{"formula": "Ge5Si7", "sg": "P3m1", "case": "Al substituting for Ge (site 5 of 5), 5% Al", "xc": "PBE", "remark": "doubtful: the moment doesn't fit the electron count, so bands are partly filled on this k-mesh", "net spin moment of the cell [μB]": 0.553, "largest spin moment on one atom [μB]": 0.076}